Simulation summary

Q: What does r²SCAN+rVV10 give for orthorhombic Y4SnSbN (space group #63)?
A: The 4d-projected electron count per Y site in the occupied bands is 1.9, the yttrium 4d band centre (filled states only, Fermi level at zero) is -2.64 eV, the 5s-projected electron count per Sn site in the occupied bands is 1.3, the tin 5s band centre (filled states only, Fermi level at zero) is -7.76 eV, the 5p-projected electron count per Sn site in the occupied bands is 3.3 and the tin 5p band centre (filled states only, Fermi level at zero) is -2.24 eV.

Q: What does HSE06 give for monoclinic Ca(IO3)2·H2O (space group #14)?
A: The calculated minimum direct energy gap is 5.15 eV, the calculated fundamental gap including spin–orbit effects is 5.07 eV and the calculated direct band gap with SOC is 5.11 eV.